DFT results

conversion of adsorbed CH3CCH and adsorbed oxygen into adsorbed CH3CC and adsorbed OH on Mo(321) | optB88-vdW//rev-vdW-DF2 (remark: not checked against measurements) | reaction energy (each species adsorbed separately): 0.49 eV
RuO3(OH)(ads) → RuO4(ads) + H(ads) on the Ru(10-11) surface | optB88-vdW//rev-vdW-DF2 (remark: this method puts whole depositions too far uphill; a bond is so stretched that an adsorbate may be little more than its pieces) | reaction energy (each species adsorbed separately): -0.16 eV